DFT results

a free-standing (011) film of 8 cation layers cut from monoclinic (P21/c) HfO2, with 2 H2O taken up on each face per 37 Å² cell | r2SCAN+rVV10 (remark: not checked against measurements; sensitive to the arrangement of H) | magnitude of the difference between its faces' vacuum levels: 0.01 eV | change in ionisation energy from the bare film (from the bulk band edge, mean of both faces): 0.42 eV
gas-phase reaction SiH2(SMe2) → SiH2 + Me2S | CCSD(T)//PBE0-D3(BJ) (remark: not checked against measurements) | bond dissociation enthalpy at 298 K: 106.7 kJ/mol
amorphous In-Ga mixed oxide with a molar In-to-Ga ratio of 1:5, Ga atom (neighbours O at 1.86, 1.86, 1.96, 2.01 and 2.02 Å; nearest metal Ga at 2.81 Å; 2.97 Å from the defect) at interstitial H (charge +1; as a hydroxyl; nearest metals Ga at 2.4 Å, Ga at 2.5 Å, In at 2.7 Å, Ga at 2.8 Å and Ga at 3.0 Å) | r²SCAN (remark: such values missed their lab check; a learned potential made the glass) | quadrupole coupling C_Q of ⁷¹Ga: -16.2 MHz | field-gradient asymmetry η: 0.89
Cu2O(100) slab with 5.6 bridge-bonded OH per nm² (native Cu oxide model), reaction O-H* + Mo(NMe2)4 → O-Mo(NMe2)3* + HNMe2 (Mo(NMe2)4 = tetrakis(dimethylamido)molybdenum), 1.43 nm² surface unit cell | r2SCAN+rVV10 (remark: this method missed its lab check on barriers) | activation barrier (from the adsorbed state): 0.33 eV | transition-state energy (relative to the separated reactants): -0.79 eV
the reaction CHCHCCCHCH* → CHCHCCCH* + CH* on Si-terminated IrSi(011) (axes b < a < c) | optB88-vdW//rev-vdW-DF2 (remark: the same calculation in rev-vdW-DF2 missed its lab check) | activation barrier from the adsorbed reactant: 2.03 eV
Mo(PhEt)2 adsorbed on Mo(110) precovered with 9.1 O per nm², 1.75 nm² cell, PhEt: ethylbenzene | RPBE//rev-vdW-DF2 (remark: the same calculation in rev-vdW-DF2 missed its lab check on clean surfaces; includes a transfer of charge that depends on the cell, and is probably overstated) | adsorption energy (negative if bound): -0.30 eV
cubic CoSi2 in Fm-3m, no. 225, glide by [100] on the (001) slip plane, glide plane in the 1.33 Å interlayer gap | r²SCAN | slip vector length: 5.316 Å
methylated amorphous SiO2 with 2.8 Si-CH3/nm² and 1.4 OH/nm² (model of SiOCH), reaction O-H* + Ru(C6H6)(chd) → O-Ru(chd)(C6H6·H)* (Ru(C6H6)(chd) = (benzene)(1,3-cyclohexadiene)ruthenium), surface cell area 1.45 nm², p = 10 Pa | transition-state theory on optB88-vdW//r2SCAN+rVV10 (remark: r2SCAN+rVV10 missed its lab check on sticking probabilities; a higher saddle may lie on the way; a lower path may exist; one patch of a glass that a learned potential made; the product can fall back, so it assumes a further step that takes 1 s; the slab may have a lower form; with estimated vibrations) | log10 of the net rate per site in s⁻¹, ignoring competing reactions (150 °C): -13.7 | log10 of the net rate per site in s⁻¹, ignoring competing reactions (250 °C): -14.1 | log10 of the net rate per site in s⁻¹, ignoring competing reactions (350 °C): -14.3 | log10 of the net rate per site in s⁻¹, ignoring competing reactions (450 °C): -14.5
4L-MoS2 (AbA BcB CaC AcA), site order: bottom to top, uppercase = anion | HSE06 on r2SCAN+rVV10 geometries (remark: not checked against measurements) | calculated band gap: 1.49 eV
SiO2 film on Si3N4, Si atom (bonded to 3 O at 1.65 Å; 1.3 Å from the defect's centre; 0.8 Å into the amorphous SiO2 from the interface) at an O vacancy (charge 0; 0.4 Å into the amorphous Si3N4 from the interface) in a stack | r2SCAN ΔSCF on HSE06 geometries (remark: atoms' shifts narrowly missed their lab check; one small model of the interface; the frozen core made Si's shifts 12% too large in test molecules) | core-level Si 2p binding-energy shift (relative to the same atom without the defect): -0.81 eV
near-interface trivalent silicon (two Si back bonds, one O back bond), HfO2/SiO2 bilayer on Si(001), 0.5 Å into the Si from interface 4, the lower (001) face of Si against SiO2, total charge 0, reaction: among the atoms of Si-H + HF, a step that breaks Si-H, O-H and Hf-F and forms Si-F, Hf-H and H-H | HISS + transition-state theory with a kT/h prefactor (remark: one path at one site in one model; a more direct path may be much lower; the start differs between HSE06 and r2SCAN; not checked against measurements) | log10 of the zero-point-corrected forward rate per second (at 125 °C): -27.3 | log10 of the zero-point-corrected forward rate per second (at 400 °C): -10.7
a-InGaZnO4 (cooling rate 3 K/ps), O atom (bonded to 2 In, 1 Ga and 1 Zn; 3.14 Å from the defect) at an O vacancy holding one H (charge +1; as H on metal; the missing O was bonded to 3 In; nearest metals In at 1.9 Å, In at 2.2 Å, In at 2.3 Å, Ga at 2.9 Å and Ga at 3.5 Å) | r²SCAN (remark: not checked against measurements; a learned potential made the glass; without the cell's charged background, about 0.2 eV higher per unit of positive charge; with the core hole its sign may differ) | initial-state O 1s binding-energy shift (relative to its element's mean in the defect-free film): 0.30 eV | initial-state O 1s binding-energy shift (relative to the same atom without the defect): 0.08 eV
gaseous Zr(CH2SiMe3)Cl3⁻, doublet, anion of: trichloro(trimethylsilylmethyl)zirconium | ωB97X-D3(BJ) | Hirshfeld charge on the Zr atom: 0.40 e | Hirshfeld charge on the trimethylsilylmethyl ligand: -0.40 e | Hirshfeld charge on each Cl atom: -0.33 e | Hirshfeld spin population on the Zr atom: 0.81 | Hirshfeld spin population on the trimethylsilylmethyl ligand: 0.07 | Hirshfeld spin population on each Cl atom: 0.04
[Ta(CHO2)(OH)4(H2O)] dissolved in water, distorted octahedral, singlet, ligand bound by 1 carboxyl O; ligand, in any protonation state: formate | ωB97M-V/SMD//B3LYP-D4 with no outer waters | Wiberg bond order from Ta to the ligand's carboxyl O: 0.47 | lowest Wiberg bond order from Ta to hydroxide: 0.88 | highest Wiberg bond order from Ta to hydroxide: 0.95 | Wiberg bond order from Ta to water: 0.30
parallel heterobilayer of SnS2 on GaS with AbbA BcA stacking, anion positions in capital letters, lowest plane first, strained to remove the lattice mismatch | HSE06 on r2SCAN+rVV10 geometries (remark: not checked against measurements) | valence band maximum relative to the vacuum above (at 0.24 of the way from Γ to K): -6.675 eV | share of the valence band maximum on layer 1 from the bottom: 93 % | share of the valence band maximum on layer 2 from the bottom: 7 % | conduction band minimum relative to the vacuum above (at M): -4.880 eV | share of the conduction band minimum on layer 1 from the bottom: 2 % | share of the conduction band minimum on layer 2 from the bottom: 98 %
BN in F-43m, vacancy of B next to interstitial H, charge -2, atom: N with 3 B at 1.47 to 1.48 Å, 1.7 Å from the defect | r²SCAN | Bader charge of N (ground state): -2.20 e | change in the Bader charge of N (from the perfect crystal): -0.01 e
ferroelectric t-PbTiO3(001) (P4mm) between (001)-oriented platinum plates with no voltage across them, 17 cation planes thick, ending in TiO2, fcc Pt strained to fit the film, abrupt single-domain model, with Sn in place of all the outermost cations at its top interface, at the top electrode | RPBE on r2SCAN+rVV10 geometries (remark: the same calculation in r2SCAN+rVV10 missed its lab check; carriers spilled into the film in r2SCAN+rVV10, so barriers and fields reflect a pinned band edge, not the interface; includes any change in the interface's bonding) | change in the electron barrier on polarization switching (pointing away from the electrode minus toward it): -1.55 eV
P42/nmc tetragonal HfO2 containing 3.12% yttrium and 3.12% niobium on the metal sites, zero pressure, one Hf30YNbO64 SQS | r²SCAN (remark: the same calculation in r2SCAN+rVV10 missed its lab check; functionals disagree widely) | mean static permittivity (at fixed strain): 173.1 | lowest principal static permittivity (at fixed strain): 17.7 | middle principal static permittivity (at fixed strain): 129.3 | highest principal static permittivity (at fixed strain): 372.4
*CF2O → *CFO + *F over Rh(211) | harmonic transition-state theory on RPBE//rev-vdW-DF2 | log10 of the forward rate constant in s⁻¹ (200 °C): 11.6 | log10 of the forward rate constant in s⁻¹ (300 °C): 11.9 | log10 of the forward rate constant in s⁻¹ (400 °C): 12.1 | log10 of the backward rate constant in s⁻¹ (300 °C, per site at unit coverages): 0.2 | log10 of the reaction probability per collision from the gas (300 °C): -5.3
amorphous Si3N4 surface with 4.3 NH2 and 4.3 NH groups per nm², surface N atom (bonded to H and Si, and to C of the adsorbate; donating an H bond to N; 0.6 Å below the adsorbate-free surface's top heavy atom) beside reacted hexafluorobutadiene (split into C4F5 (on N) and F (on Si)), θ = 0.86 nm⁻² | r2SCAN+rVV10 (remark: one small patch, and a learned potential made the glass; the surface is metastable, as it has a lower form; other products may be lower) | bond length N-H: 1.02 Å | bond length N-Si: 1.76 Å | bond length N-C (to the adsorbate): 1.34 Å | hydrogen-bond length from H to its acceptor (donated to N): 2.25 Å
amorphous In-Zn mixed oxide with a molar In-to-Zn ratio of 1:2, Zn atom (neighbours O at 1.90, 1.93, 1.99 and 2.14 Å; H at 1.70 Å; nearest metal Zn at 3.02 Å; 1.7 Å from the defect) at interstitial H (charge 0; as H on metal; nearest metals Zn at 1.7 Å, In at 2.0 Å, Zn at 2.3 Å, In at 2.8 Å and In at 2.9 Å) | LAK on r2SCAN geometries (remark: a learned potential made the glass; the structure isn't a minimum in HSE06; this form is never the stable one in HSE06) | net s spin on the atom (in its PAW sphere): -0.012 electrons | net p spin on the atom (in its PAW sphere): -0.011 electrons | net d spin on the atom (in its PAW sphere): 0.094 electrons
hexagonal Pd2Si | r2SCAN + spin-orbit coupling + Boltzmann transport (remark: the same calculation in r2SCAN missed its lab check; the phonons aren't converged) | electron mean free path at 295 K, as ρλ over the phonon-limited resistivity (along a): 8.76 nm | electron mean free path at 295 K, as ρλ over the phonon-limited resistivity (along c): 7.72 nm | current-weighted electron mean free path at 295 K (along a): 9.21 nm | current-weighted electron mean free path at 295 K (along c): 8.42 nm
wurtzite GaN with Li on 12.5% of the cation sites and Ta on 12.5% of the cation sites, stress-free, one quasi-random Ga36Li6Ta6N48 cell | r2SCAN+rVV10 | effective coordination number of N: 3.8 | mean bond length of N: 1.955 Å
amorphous Ga-Zn mixed oxide with a molar Ga-to-Zn ratio of 1:2, Zn atom (bonded to 4 O; 3.06 Å from the defect) at interstitial H (charge -1; as a hydroxyl; nearest metals Ga at 2.3 Å, Ga at 2.5 Å, Ga at 2.6 Å, Zn at 3.1 Å and Zn at 3.1 Å) | r²SCAN (remark: not checked against measurements; a learned potential made the glass; metals trap two of the electrons, and in HSE06 such forms are almost never as stable as charge +1; without the cell's charged background, about 0.2 eV higher per unit of positive charge; with the core hole its sign may differ) | initial-state Zn 1s binding-energy shift (relative to its element's mean in the defect-free film): 0.09 eV | initial-state Zn 1s binding-energy shift (relative to the same atom without the defect): -0.61 eV